DFT results

O₈Te₃Zn₂ (C2/c) by HSEsol => computed least direct gap 4.80 eV, density 5.70 g/cm³, energy above competing phases -17 meV/atom
Ca₃S₆Y₂ (C2/m) by HSE06 => computed least direct gap 3.38 eV, computed band gap with spin-orbit coupling 3.03 eV
Ba4TcO6 (I4/mmm) by HSE06 => computed least direct gap 3.04 eV, computed band gap with spin-orbit coupling 2.73 eV
YPtNbO6 (P-31c) by r²SCAN => computed least direct gap 2.58 eV
Mg₂O₈RhSbSn (C2) by HSE06 => computed least direct gap 3.72 eV, density 5.66 g/cm³, energy above competing phases 21 meV/atom
AuO₄Sb (P2/m) by HSE06 => computed least direct gap 3.16 eV
As₂MgO₄ (P4₂/mbc) by r²SCAN => computed least direct gap 3.36 eV
SnSO4 (Pnma) by HSE06 => computed least direct gap 5.41 eV
Al₂InO₆Sc (P3̄m1) by HSE06 => computed least direct gap 4.85 eV
Ac4O5Te (P-3m1) by HSE06 => computed least direct gap 1.95 eV, computed band gap with spin-orbit coupling 1.64 eV
Bi₁₃Lu₃O₂₄ (R3) by HSE06 => computed least direct gap 3.56 eV
barium metatantalate (P6₃/mcm) by r²SCAN => computed least direct gap 4.94 eV [experiment: BaTa2O6 (tetragonal, P4/mbm): band gap 3.8 eV]
Ag₂HfRb₂Te₄ (P4₂/mcm) by HSE06 => computed least direct gap 2.33 eV
ordered Mg₀.₇₅Zn₀.₂₅O (R3̄m) by HSE06 => computed least direct gap 5.29 eV
erbium aluminate (Pnma) by HSE06 (remark: 4f levels left out) => computed least direct gap 7.80 eV, computed band gap with spin-orbit coupling 7.70 eV
Au₃Sb₄Tb₃ (I4̄3d) by HSE06 (remark: 4f levels left out) => computed least direct gap 1.12 eV, computed band gap with spin-orbit coupling 0.86 eV
HO₂Tl (R3m) by HSE06 => computed least direct gap 1.76 eV
silicon carbide (I4cm) by HSE06 => computed least direct gap 3.75 eV, density 2.89 g/cm³, energy above competing phases 200 meV/atom [experiment: SiC (3C, F-43m): smallest direct gap 6.0 eV (298 K); SiC (phase not stated): density 3.17 g/cm³ (298 K, synthetic)]
Ca3LaN3 (P63/mmc) by HSE06 => computed least direct gap 1.75 eV
MgO₂V (R3̄m) by HSEsol => computed least direct gap 3.49 eV, density 4.78 g/cm³
Al₃Ge₂LiNa₆O₁₂ (Pc) by HSE06 => computed least direct gap 5.04 eV, computed band gap with spin-orbit coupling 5.00 eV
MgCd2GeTe4 (I-4) by HSE06 => computed least direct gap 2.09 eV
As₂MoO₁₂Th₂ (C2/c) by HSE06 => computed least direct gap 5.23 eV
spinel lithium molybdate by r2SCAN+U => computed least direct gap 4.43 eV